Calculated properties

non-crystalline In–Ga–Zn oxide with [In]:[Ga]:[Zn] = 2:2:1, Ga atom (bonded to 4 O at 1.84 to 1.88 Å), defect-free, quenched sample 2; r²SCAN with semicore states (remark: such values missed their lab check; a learned potential made the glass); quadrupole coupling C_Q of ⁷¹Ga: 9.9 MHz
α-cristobalite SiO2(101) with 4.9 single silanols per nm², reaction aniline → NHPh* + H* (by N-H scission, opening one of the surface's Si-O bonds), 1.63 nm² cell; HSE06-D3(BJ)//r²SCAN+rVV10 (remark: not checked against measurements); reaction energy (from the separated reactants to the adsorbed products): 0.66 eV
FNO adsorbed on bare Cu(111), coverage 1.14 per nm², reacted: split into F (on Cu) and NO (on Cu), 1 F-N bond opened; vdW-DF2; shortest bond from adsorbate N to surface Cu: 2.04 Å
a-InGaZnO4 (low density, 5.53 g/cc), O atom (bonded to 2 In and 2 Zn; 3.59 Å from the defect) at an O vacancy (charge 0; the missing O was bonded to 3 In and 1 Zn; nearest metals In at 1.7 Å, Zn at 2.0 Å, In at 2.5 Å, In at 2.9 Å and In at 2.9 Å); LAK on r²SCAN geometries (remark: such values missed their lab check; a learned potential made the glass); quadrupole coupling C_Q of ¹⁷O: 2.02 MHz